Calculated properties

Sc2PtSi2 in C2/m / r²SCAN / spin wave stiffness parameter Dsw: 512 meV Å² / exchange stiffness constant Aex: 1.2 pJ/m
RuScBiO6 in P-31c / r²SCAN / spin wave stiffness parameter Dsw: 386 meV Å² / exchange stiffness constant Aex: 3.0 pJ/m